Calculated properties

[r²SCAN + harmonic transition-state theory] WN (Pm-3m), F migration by the interstitial mechanism, at rest F takes a site of N and pushes that atom out (remark: not checked against measurements; the lowest interstitial has a host atom off its site, which may take a high barrier to reach; in the undisturbed crystal it would dissolve less, bind to vacancies much more strongly and perhaps move faster; a lower path may have been missed; most of the impurity would be trapped at vacancies, so a measured diffusivity would be lower; reaching this path from the most stable site may cost more): log10 of the diffusion pre-exponential factor D0 (m²/s) at 400 °C = -6.8